Crystal  Case  Functional  Remark  Result
an O vacancy holding one H in amorphous In-W oxide (In:W = 14:1)  Fermi level at the conduction band minimum, against ½O2 and ½H2  HSE06 hybrid DFT  a learned potential made the glass; not checked against measurements; single trapped electrons weren't searched, and may be lower in hybrids  standard deviation over sites of the formation energy (charge +1) 0.37 eV
V_O defect in amorphous In-Sb oxide, In/Sb = 5/1  Fermi level at the conduction band edge, relative to ½O2  HSE06 hybrid DFT  a learned potential made the glass; not checked against measurements  standard deviation over sites of the formation energy (charge +2) 0.65 eV
substitutional H on an O site in amorphous tin zinc oxide (Sn/Zn = 1/2)  E_F − E_CBM = 0, vs. ½O2 and ½H2  HSE06 (relaxed in HSE06)  a learned potential made the glass; not checked against measurements; some of its traps are shallow in r2SCAN, and may ionise in a larger cell  standard deviation over sites of the formation energy (charge -1) 0.54 eV
substitutional H on an O site in amorphous indium hafnium oxide (In/Hf = 5/1)  E_F − E_CBM = 0, vs. ½O2 and ½H2  DD-PBE0  a learned potential made the glass; not checked against measurements; some of its traps are shallow in r2SCAN, and may ionise in a larger cell  standard deviation over sites of the formation energy (charge -1) 0.72 eV